{"formula": "oxygen vacancy near the a-La2O3/a-SiO2 interface", "case": "6.1 Å into the amorphous La2O3 from interface 1, at a site bonded to 4 La", "xc": "HISS", "remark": "one site in one model; a nearby site is lower; a lower state of another sort isn't counted; includes a wider rearrangement of the stack; not converged with the cell's size; a lower structure may be missing; the same calculation in HSE06 missed its lab check", "(+2/+1) charge transition level above the a-La2O3 VBM [eV]": 3.75}